When Cs2MnSnTe4 [Fddd] is calculated with r2SCAN+rVV10, the crystal density is 4.81 g cm⁻³, the energy above the lowest-energy combination of other phases is 4 meV per atom and the energy of cohesion is 3.14 eV/atom.